Calculated properties

Q: What does r²SCAN give for a Ga atom (bonded to 4 O; to 5 O without the defect; 2.43 Å from the defect) at an O vacancy holding one H (charge +1; as H on metal; the missing O was bonded to 1 In and 3 Ga; nearest metals Ga at 2.0 Å, Ga at 2.3 Å, Ga at 2.4 Å, In at 2.5 Å and Ga at 3.7 Å) in non-crystalline InGaZnO4 (remark: such values missed their lab check; a learned potential made the glass)?
A: The ⁷¹Ga NMR quadrupolar coupling parameter C_Q is 31.7 MHz and the asymmetry ηQ of the quadrupole coupling tensor is 0.28.

Q: What does PBE0-D3(BJ)//ωB97X-D3(BJ) give for the gas-phase dissociative electron attachment e⁻ + SnMe(OH)2 → SnMe(OH) + OH⁻ (remark: not checked against measurements)?
A: The thermochemical threshold at 0 K is 0.83 eV.

Q: What does rev-vdW-DF2 give for SiH2N(C(CH3)(NCH(CH3)2))(CH(CH3)2)* dissociation on Si-terminated NiSi2(111) (forming SiHN(C(CH3)(NCH(CH3)2))(CH(CH3)2)* + H*) (remark: this method missed its lab check)?
A: The transition-state energy relative to the adsorbed reactant is 0.65 eV.

Q: What does rev-vdW-DF2//r²SCAN+rVV10 give for HfCl4 adsorbed on a full inhibitor layer of butanal (bound by butanal → C4H7O* + ½ H2; 3.8 per nm²) on bare Ru(0001) slab (in-plane cell area 1.57 nm²) (remark: not checked against measurements; it binds more strongly between the inhibitors)?
A: The energy of molecular adsorption, with negative values meaning bound is -0.42 eV.

Q: What does r²SCAN ΔSCF on r²SCAN+rVV10 geometries give for an Al atom (bonded to 3 Cl, and to 2 O of the surface) of intact adsorbed AlCl3 on surface-hydroxylated m-HfO2(-111) (2.3 OH_t and 2.3 OH_br per nm²) (coverage 0.76 × 10¹⁴ cm⁻²) (remark: its lab check passed, but had no case like this; its calibration, in a metal, may not carry over)?
A: The Al 2p3/2 core-electron binding energy (CEBE) from the adsorbate-free substrate's vacuum level on a scale anchored to one measured line is 79.61 eV.

Q: What does r²SCAN+rVV10 give for the band of the twist of NH2 bonded to two Si (mixed with the Mo-N stretch of N bonded to Mo and Si; Si-N stretch of N bonded to Mo and Si; the lower in wavenumber of 2 such; one mode per cell) at the reacting site after the step N-MoF5* + NH3 → N-MoF4(NH2)* + HF (earlier: MoF6 binds at N-H and loses F as HF; one surface proton had also moved) on (0001) surface of β-Si3N4 bearing 6.0 NH2 and 6.0 NH per square nanometer (1.5 nm² per periodic cell) (remark: the product may have lower forms)?
A: The contrib. of named motion to band is 36 %.

Task: estimate the ωB97M-V//ωB97X-D3(BJ) result for gaseous Mo(allyl)2⁺ (cation of: bis(allyl)molybdenum).
Answer: ground state multiplicity M 4

Q: What does optB88-vdW//rev-vdW-DF2 give for the surface dissociation step N(CH3)2* + * → CH3NCH2* + H* on Al/Ir-terminated IrAl(110) (remark: not checked against measurements)?
A: The reaction energy E_rxn, non-interacting separate adsorbates is -0.45 eV.

Q: What does r²SCAN-D4 on a saddle from the learned potential OrbMol-v2 give for the gas-phase ligand exchange MoO2Br2 + Al(N(CH3)2)3 → MoO2(N(CH3)2)Br + Al(N(CH3)2)2Br (remark: not checked against measurements; DFT didn't confirm this saddle)?
A: The ΔEel(separated reactants → TS) for step 2 of 2 on the singlet potential energy surface is -102.6 kJ mol⁻¹.

Q: What does RPBE ΔSCF on r²SCAN+rVV10 geometries give for a surface O atom (bonded to H and 2 Ir; 0.4 Å above the adsorbate-free surface's top heavy atom) beside the adsorbed product of the step RuCp2 → C10H9Ru* + H* (RuCp2 dissociates at a C-H bond of a ring) on Ir(111)-(2×2)-O (θ = 1/4, fcc sites) (coverage 0.98 × 10¹⁴ cm⁻²) (remark: its lab check passed, but had no case like this; the product may have lower forms)?
A: The BE(O 1s) relative to the Fermi edge with single-line experimental calibration is 530.39 eV.

Task: estimate the transition-state theory on PBEsol with r²SCAN+rVV10's prefactor result for an isolated Mo adatom at an Cu-alloyed close-packed step edge on Mo(110) (Cu in alternate edge sites) (remark: the same calculation in r2SCAN+rVV10 missed its lab check on barriers; the adatom is metastable, as it's lower once it enters or rearranges the surface; the added element's arrangement is assumed).
Answer: edge-diffusion jump rate per path along the base of the step at 25 °C 2.7 s⁻¹, edge-diffusion jump rate per path along the base of the step at 100 °C 700 s⁻¹, edge-diffusion jump rate per path along the base of the step at 250 °C 390000 s⁻¹ and edge-diffusion jump rate per path along the base of the step at 400 °C 1.3e+07 s⁻¹

Q: What does optB88-vdW on rev-vdW-DF2 geometries give for an ordered monolayer of the phosphonic acid C6H7O3P (R-PO(OH)2 → RPO3* + H2, R = phenyl) on unmodified cobalt (0001) (3.81 × 10¹⁴ molecules/cm², 2 per cell) (remark: this kind of calculation missed its lab check; such changes were mostly too negative; noisy by about 0.05 eV)?
A: The coating-induced work function change is -1.29 eV.

Q: What does RPBE on rescaled r²SCAN geometries give for a free-standing [100] NW (diameter 0.78 nm) of tantalum monophosphide (space group I4_1md) (wire stoichiometry Ta5P5, 10 atoms in the 1D unit cell) (remark: this method missed its lab check on elements' work functions)?
A: The Φ is 4.10 eV.

Q: What does PBEsol with a finer k-mesh on r²SCAN+rVV10 geometries give for a zero-bias MIM junction of FE Hf0.5Zr0.5O2(111) (Pca2_1) with Ru(0001) on both sides (abrupt monodomain MFM stack, ordered alloy of 6 cation layers, hcp Ru strained to the ferroelectric, 1/2 additional O per terminal cation at the top electrode, P taken relative to cubic fluorite and pointing away from that electrode) (remark: the same calculation in HSE06 missed its lab check)?
A: The electron SBH at the interface on the tail side of the polarization vector is 1.98 eV, the Φn (P pointing toward the interface) is 1.76 eV, the p-type Schottky barrier with polarisation pointing away from the interface is 2.03 eV and the p-type Schottky barrier with polarisation pointing towards the interface is 2.25 eV.

Task: estimate the rev-vdW-DF2 result for NH/NiAl(110), Al/Ni-terminated surface (slab cell with a surface area of 0.94 nm²) (remark: not checked against measurements; the surface itself rearranges; at best metastable in rev-vdW-DF2).
Answer: E_f per adsorbate at 13.8 nm⁻² (average, referenced to NH3(g) and H2(g)) 0.08 eV

Q: What does HSE give for interstitial H near the a-ZrO2/a-Al2O3 interface (site in a-Al2O3 at 0.6 Å from interface no. 1, bound to 1 O in the +1 state and to 1 Al plus 1 Zr in the -1 state) (remark: one site in one model; this method missed its lab check; includes rebonding)?
A: The mass-weighted displacement ΔQ between charge states +1 and -1 is 7.0 amu^½ Å.

Q: What does a collision-limit estimate on r²SCAN-D4//PBE0-D3(BJ) give for the gas-phase reaction Sn(NMe2)2(OiPr)2 → Sn(NMe2)2(OiPr) + OiPr (remark: not checked against measurements)?
A: The log10 of an upper bound on the high-pressure rate constant in s⁻¹ at 200 °C is -9.5, the log10 of an upper bound on the high-pressure rate constant in s⁻¹ at 300 °C is -4.2 and the log10 of an upper bound on the high-pressure rate constant in s⁻¹ at 400 °C is -0.5.

Q: What does HSE06 (relaxed in HSE06) give for H_i in a-In-Zn-O (In:Zn = 1:3) (number of atoms: 153, sample index: 4, Fermi level: CBM, reference: ½H2) (remark: a learned potential made the glass; the activation energy is too high, to judge by measurements; the highest saddle's energy is only estimated)?
A: The sum of the lowest formation energy and the long-range migration barrier, charge +1 is 0.22 eV.

Q: What does r²SCAN+rVV10 give for the band of the C-C stretch of CH bonded to two C (mixed with the bend of CH bonded to two C; the highest in wavenumber of 4 such; 2 modes per cell) at the reacting site after the step O-H* + SiPh(OMe)3 → O-SiPh(OMe)2* + MeOH on α-cristobalite SiO2(101) slab bearing 4.9 single silanols (≡Si-OH) per square nanometer of surface (1.6 nm² per periodic cell) (remark: such values missed their lab check in r2SCAN+rVV10; the product may have lower forms)?
A: The intensity-weighted mean harmonic frequency is 1628 cm⁻¹ and the harmonic wavenumber after deuteration (H → D) is 1592 cm⁻¹.

Task: estimate the r²SCAN-D4//ωB97X-D3(BJ) result for the gas-phase dissociation H2 → H + H (parent molecule: hydrogen) (remark: not checked against measurements).
Answer: bond strength (BDE, 0 K) 4.38 eV

Q: What does ωB97M-V//ωB97X-D3(BJ) give for the gas-phase dissociative electron attachment e⁻ + SiHMeCl2 → SiMeCl2 + H⁻ (remark: not checked against measurements)?
A: The thermochemical threshold at 0 K is 3.19 eV.

Task: estimate the r²SCAN result for nitrogen incorporated in place of oxygen in an amorphous In-Zn-O network (In-to-Zn ratio of 2 to 1) (charge state -1, nitride ion, bond lengths N–Zn 1.96 Å and N–In 2.13, 2.15 and 2.25 Å) (remark: a learned potential made the glass; in a larger cell the conduction band may take its electrons).
Answer: wavenumber of the highest harmonic normal mode of the defect in a frozen host 586 cm⁻¹ and q_Bader of that N -1.53 e

Q: What does LAK on r²SCAN geometries give for an O atom (bonded to 2 In, 1 Ga and 1 Zn at 1.99 to 2.20 Å) in a-In–Ga–Zn–O with cation ratio In:Ga:Zn = 1:2:1 (quenched structure 1, no defects) (remark: such values missed their lab check; a learned potential made the glass)?
A: The ¹⁷O NMR quadrupolar coupling parameter C_Q is -2.35 MHz.

Task: estimate the r²SCAN result for H_i in an a-HfO2 stack between TaN(001) electrodes with 4.8 O/nm² in excess (N = 8.0×10¹³ cm⁻², inside the electrode at 3.2 Å from interface 1) (remark: one site in one model; includes a wider rearrangement of the stack; not checked against measurements).
Answer: defect formation energy, EF set by the metal electrode, μ from the total energy of the H2 molecule 0.62 eV

Q: What does HSE give for the (Ge_Al–H_i) defect complex in sapphire (aluminium oxide) (charge -1, spin 1/2, about C3 symmetry, nucleus: O with 3 Al at 1.83 to 1.91 Å and 1 Ge at 1.95 Å, 1.95 Å from the atom with the most spin, mean of 3 alike)?
A: The integrated p spin density inside the atomic PAW sphere is 0.051 electrons.

Q: What does PBEsol + Landauer transport give for Ti_Ru substitution at the Σ3 (111)[1-10] STGB in CsCl-type RuAl (boundary loaded with 1.62 solute atoms per nm²) (remark: the same calculation in r2SCAN missed its lab check on pure metals' clean boundaries; may not be converged)?
A: The increase in resistance-area product over the clean boundary is 0.29 fΩ m², the RA is 1.78 fΩ m², the average electron reflection coefficient is 71.1 % and the G/A (Landauer) is 0.3991 ×10¹⁵ S/m².

Task: estimate the r²SCAN result for the C-O interstitial pair in copper dialuminide (space group I4/mcm) (θ phase, 96-atom host supercell, pair separation 2.75 Å, 2 common host neighbors, C coordinated by 4 Al and O by 4 Al).
Answer: change in relaxation volume upon pair formation 0.7 Å³, largest shift in position of any host atom 0.25 angstrom, q_Bader(C) -2.55 e, minimum C-Al distance 1.95 angstrom, q_Bader(O) -1.81 e and minimum O-Al distance 1.83 angstrom

Task: estimate the r²SCAN result for interstitial Ni in Zr (space group P63/mmc) (remark: not checked against measurements).
Answer: solution energy of Ni relative to bulk Ni 0.75 eV

Q: What does ωB97X-D3(BJ) give for gaseous YCl2Br⁻ (doublet, anion of: bromodichloroyttrium)?
A: The Hirshfeld charge q(Y) is 0.18 e, the Hirshfeld charge on each Cl atom is -0.40 e, the Hirshfeld charge q(Br) is -0.39 e, the unpaired spin population on yttrium from Hirshfeld analysis is 0.93, the Hirshfeld ρs per Cl atom is 0.02 and the unpaired spin population on bromine from Hirshfeld analysis is 0.03.

Task: estimate the HSE06 on r²SCAN geometries result for an O atom (bonded to 2 In and 1 Ga; 2.64 Å from the defect) at an O vacancy holding two H (charge +2; as one H on metal and a hydroxyl; the missing O was bonded to 4 In; nearest metals In at 2.1 Å, In at 2.3 Å, In at 2.6 Å, In at 2.6 Å and In at 3.3 Å) in a-In–Ga–Zn–O with cation ratio In:Ga:Zn = 4:2:3 (remark: such values missed their lab check; a learned potential made the glass).
Answer: ¹⁷O NMR quadrupolar coupling parameter C_Q 4.07 MHz

Task: estimate the GGA-PBEsol result for the rutile phase of TiO2 ((110) film strained 25% of the way to the lattice of RuO2, space group Cmm2, the ideal rutile cell's axes a ≤ b) (remark: the same calculation in r2SCAN+rVV10 missed its lab check; functionals disagree on whether it's polar; the cell is polar, so this may be a frozen ferroelectric's response; its symmetry isn't settled; r2SCAN+rVV10 missed a lab check of how strain shifts anatase's soft mode; undoped rutile TiO2 comes out much too soft).
Answer: polar soft-mode frequency ωSM along a 91 cm⁻¹, wavenumber of the soft transverse optical phonon polarised along b 91 cm⁻¹, soft-mode frequency (E ∥ c) 89 cm⁻¹, fractional soft-mode contribution to ε_ion along a 0.61, proportion of the ionic dielectric response along b arising from the soft phonon 0.61 and soft-mode fraction of the ionic dielectric tensor component ε_ion,cc 0.53

Task: estimate the RPBE//r²SCAN+rVV10 result for the reaction Cl(g) → Cl(surface) on initially bare Al(110), after adsorbing 13.3 Cl per nm² (0.90 nm² cell) (remark: r2SCAN+rVV10 missed its lab check; a rebuilt layer, which a real surface needn't reach).
Answer: ΔEr averaged over coverage from 0 to this value -3.27 eV